With r2SCAN shifted to the HSE06 gap, we obtain for orthorhombic Na4VO4(OH) (Pnma, #62) a refractive index at 589 nm (along a) of 1.71, a refractive index at 589 nm (along b) of 1.72 and a refractive index at 589 nm (along c) of 1.72.
With r2SCAN+rVV10 shifted to the HSE06 gap, we obtain for Na4RaSb2 (R-3m) a refractive index at 589 nm (across c) of 4.08 and a refractive index at 589 nm (along c) of 4.19.
Calculations on monoclinic K2PbCl8 (C2/m, #12) with r2SCAN+rVV10 shifted to the HSE06 gap yield a refractive index at 589 nm (along b) of 1.73, a refractive index at 589 nm (at 32° from c) of 1.74 and a refractive index at 589 nm (at 58° from a) of 2.05.
With r2SCAN shifted to the HSE06 gap, we obtain for monoclinic ScPuO5 (C2/c, #15) a refractive index at 589 nm (along c) of 2.30, a refractive index at 589 nm (perpendicular to the bc plane) of 2.53 and a refractive index at 589 nm (along b) of 2.64.
Calculations on orthorhombic Ba3SiI2 (Fddd, #70) with r2SCAN+rVV10 shifted to the HSE06 gap yield a refractive index at 589 nm (along a) of 2.63, a refractive index at 589 nm (along b) of 2.36 and a refractive index at 589 nm (along c) of 2.41.
Calculations on monoclinic Na2LiBiMg2O6 (C2/m, #12) with r2SCAN shifted to the HSE06 gap yield a refractive index at 589 nm (perpendicular to the ab plane) of 1.84, a refractive index at 589 nm (along b) of 1.91 and a refractive index at 589 nm (along a) of 1.94.
Calculations on orthorhombic LiCeBiS4 (Imma, #74) with r2SCAN+rVV10 shifted to the HSE06 gap yield a refractive index at 589 nm (along a) of 2.95, a refractive index at 589 nm (along b) of 3.09 and a refractive index at 589 nm (along c) of 3.16.
With r2SCAN shifted to the HSE06 gap, we obtain for orthorhombic CuScS2 (Pnma, #62) a refractive index at 589 nm (along a) of 3.05, a refractive index at 589 nm (along b) of 3.24 and a refractive index at 589 nm (along c) of 3.32.
With r2SCAN+rVV10 shifted to the HSE06 gap, we obtain for rhombohedral YScSe3 (R3c, #161) a refractive index at 589 nm (across c) of 2.97 and a refractive index at 589 nm (along c) of 3.00.
Calculations on CsTl2SrCl5 (Immm) with r2SCAN+rVV10 shifted to the HSE06 gap yield a refractive index at 589 nm (along a) of 1.78, a refractive index at 589 nm (along b) of 1.79 and a refractive index at 589 nm (along c) of 1.85.
With r2SCAN+rVV10 shifted to the HSE06 gap, we obtain for triclinic C11H17NO3S (P-1, #2) a refractive index at 589 nm (at 33° from b) of 1.58, a refractive index at 589 nm (at 19° from a) of 1.74 and a refractive index at 589 nm (at 35° from c) of 1.80.
With r2SCAN+U shifted to the HSE06 gap, we obtain for orthorhombic SrMnO2I (Cmcm, #63) a refractive index at 589 nm (along a) of 2.02, a refractive index at 589 nm (along b) of 1.93 and a refractive index at 589 nm (along c) of 2.09.
With r2SCAN+rVV10 shifted to the HSE06 gap, we obtain for trigonal RbKThCl6 (P-31c, #163) a refractive index at 589 nm (across c) of 1.61 and a refractive index at 589 nm (along c) of 1.59.
Calculations on trigonal BaAlIrO6 (P312, #149) with r2SCAN shifted to the HSE06 gap yield a refractive index at 589 nm (across c) of 2.52 and a refractive index at 589 nm (along c) of 2.44.
With r2SCAN+rVV10 shifted to the HSE06 gap, we obtain for monoclinic Cs4AuH2Cl (P2/m, #10) a refractive index at 589 nm (at 7° from a) of 1.89, a refractive index at 589 nm (nearly perpendicular to the ab plane) of 1.91 and a refractive index at 589 nm (along b) of 1.92.
With r2SCAN+rVV10 shifted to the HSE06 gap, we obtain for monoclinic C11H8AuCl2N (Cc, #9) a refractive index at 589 nm (at 24° from c) of 1.65, a refractive index at 589 nm (at 20° from a) of 2.26 and a refractive index at 589 nm (along b) of 2.29.
With r2SCAN shifted to the HSE06 gap + spin-orbit coupling, we obtain for monoclinic BiGa2BO6 (C2/c, #15) a refractive index at 589 nm (nearly perpendicular to the bc plane) of 2.03, a refractive index at 589 nm (along b) of 2.09 and a refractive index at 589 nm (at 3° from c) of 2.13.
Calculations on rhombohedral Ba2HfP2N6 (R-3m, #166) with r2SCAN shifted to the HSE06 gap yield a refractive index at 589 nm (across c) of 2.48 and a refractive index at 589 nm (along c) of 2.16.
Calculations on monoclinic NaTlS3 (Cm, #8) with r2SCAN+rVV10 shifted to the HSE06 gap yield a refractive index at 589 nm (at 32° from a) of 2.71, a refractive index at 589 nm (along b) of 3.04 and a refractive index at 589 nm (at 13° from c) of 3.26.
Calculations on rhombohedral Rb3Np3VS8 (R-3m, #166) with r2SCAN+rVV10 shifted to the HSE06 gap yield a refractive index at 589 nm (across c) of 1.57 and a refractive index at 589 nm (along c) of 2.15.
Calculations on triclinic C13H8N2O5 (P-1, #2) with r2SCAN+rVV10 shifted to the HSE06 gap yield a refractive index at 589 nm (at 39° from a) of 1.60, a refractive index at 589 nm (at 32° from b) of 2.02 and a refractive index at 589 nm (at 46° from c) of 2.10.
Calculations on monoclinic C18H18O5 (C2, #5) with r2SCAN+rVV10 shifted to the HSE06 gap yield a refractive index at 589 nm (at 44° from c) of 1.82, a refractive index at 589 nm (along b) of 1.83 and a refractive index at 589 nm (at 20° from a) of 1.95.
With r2SCAN shifted to the HSE06 gap, we obtain for trigonal BiTiSbO6 (P-31c, #163) a refractive index at 589 nm (across c) of 2.33 and a refractive index at 589 nm (along c) of 2.30.
Calculations on monoclinic HfSnF6 (P2/c, #13) with r2SCAN+rVV10 shifted to the HSE06 gap yield a refractive index at 589 nm (along b) of 1.73, a refractive index at 589 nm (nearly perpendicular to the bc plane) of 1.76 and a refractive index at 589 nm (at 3° from c) of 1.80.
With r2SCAN shifted to the HSE06 gap, we obtain for rhombohedral Mg2ScSbO6 (R3, #146) a refractive index at 589 nm (across c) of 1.90 and a refractive index at 589 nm (along c) of 1.87.
Calculations on CsAsSe2 (Pbca) with r2SCAN+rVV10 shifted to the HSE06 gap yield a refractive index at 589 nm (along a) of 2.78, a refractive index at 589 nm (along b) of 2.62 and a refractive index at 589 nm (along c) of 2.82.
Calculations on monoclinic KSrCoCl5 (C2/c, #15) with r2SCAN+U+rVV10 shifted to the HSE06 gap yield a refractive index at 589 nm (nearly perpendicular to the bc plane) of 1.62, a refractive index at 589 nm (at 6° from c) of 1.64 and a refractive index at 589 nm (along b) of 1.64.
With r2SCAN+U+rVV10 shifted to the HSE06 gap, we obtain for Ti2IBr3 (Pmn21) a refractive index at 589 nm (along a) of 2.17, a refractive index at 589 nm (along b) of 2.11 and a refractive index at 589 nm (along c) of 2.01.
With r2SCAN+rVV10 shifted to the HSE06 gap, we obtain for trigonal LiGaPaCl6 (P-31c, #163) a refractive index at 589 nm (across c) of 1.82 and a refractive index at 589 nm (along c) of 1.81.
With r2SCAN+rVV10 shifted to the HSE06 gap, we obtain for triclinic C8H13NO7 (P-1, #2) a refractive index at 589 nm (at 42° from c) of 1.49, a refractive index at 589 nm (at 8° from a) of 1.64 and a refractive index at 589 nm (at 46° from b) of 1.80.
With r2SCAN shifted to the HSE06 gap, we obtain for trigonal CeThN3H (P3m1, #156) a refractive index at 589 nm (across c) of 3.22 and a refractive index at 589 nm (along c) of 3.06.
Calculations on tetragonal Li5CoN2Br (P4/mmm, #123) with r2SCAN shifted to the HSE06 gap yield a refractive index at 589 nm (across c) of 2.03 and a refractive index at 589 nm (along c) of 2.29.